* monoclinic Ag3 Ga2 In1 Se6 (space group C2/m): SG4 DOS within ~0.4 eV of E_F 0.343 states/eV per atom, mixing enthalpy with respect to R-3m AgInSe2 and R-3m AgGaSe2 5.778 meV atom⁻¹
* rhombohedral B1 Y1 (space group R-3m), Cl_B defect, 1 out of 14: DFT (r2SCAN) DOS within ~0.4 eV of E_F 0.597 states/eV per atom
* orthorhombic Au8 Cu1 Sn2 (space group Immm), neutral C_i defect, 33-atom host supercell: rev-vdW-DF2 DOS within ~0.4 eV of E_F 0.311 states/eV per atom
* orthorhombic Co2 Pt1 Y5 (space group Fmmm), Zn_Co defect, 1 out of 8: BLYP DOS within ~0.4 eV of E_F 1.016 states/eV per atom
* trigonal Bi4 In1 Se7 (space group P-3m1), neutral V_Se defect (site 2 of 4), 36-atom host supercell: r2SCAN+D3(BJ) DOS within ~0.4 eV of E_F 0.178 states/eV per atom
* cubic Ge3 La4 (space group I-43d), neutral Ge_i defect, 28-atom host supercell: r2SCAN+SOC DOS within ~0.4 eV of E_F 0.427 states/eV per atom
* Hf2TaAu (space group P4/mmm): r2SCAN+rVV10 DOS within ~0.4 eV of E_F 0.882 states/eV per atom
* PdSe2 (space group Pa-3), Al substituting for Pd, 1 in 8: DFT (r2SCAN) DOS within ~0.4 eV of E_F 0.553 states/eV per atom
* trigonal Al6 Cu3 Ni1 (space group P3m1), neutral V_Al defect (site 1 of 6), 30-atom host supercell: DFT (r2SCAN) DOS within ~0.4 eV of E_F 0.185 states/eV per atom
* Gd1 Te3, I_Te defect (6-fold site) in a sheet, 1 out of 24: hybrid DFT (HSE06) DOS within ~0.4 eV of E_F 0.186 states/eV per atom, net spin magnetisation per cell 55.78 Bohr magnetons, maximum site-projected spin moment 7.093 Bohr magnetons
* rhombohedral F6 Li1 Rh1 (space group R-3): vdW-DF DOS within ~0.4 eV of E_F 0.516 states/eV per atom, spin polarization P close to the Fermi level -81.61 %, maximum site-projected spin moment 1.090 Bohr magnetons
* cubic Ru2 W1 Zn1 (space group Fm-3m): vdW-DF3-opt1 DOS within ~0.4 eV of E_F 0.235 states/eV per atom
* rhombohedral LaNiO3: LDA+U DOS within ~0.4 eV of E_F 0.260 states/eV per atom
* tetragonal La1 N1 Rh1 Si1 (space group P4/nmm), neutral V_La defect, 32-atom host supercell: DFT (r2SCAN) DOS within ~0.4 eV of E_F 0.322 states/eV per atom
* LaFe (space group P63/mmc), neutral La vacancy, 32-atom cell: v2-sregTM DOS within ~0.4 eV of E_F 1.070 states/eV per atom, spin polarization P close to the Fermi level -9.29 %, net spin magnetisation per cell 18.54 Bohr magnetons, maximum site-projected spin moment 1.403 Bohr magnetons
* trigonal C2 N3 Nb4 W1 (space group P3m1), Si_C defect (site 2 of 2), 25% Si doping: hybrid DFT (HSE06) DOS within ~0.4 eV of E_F 0.232 states/eV per atom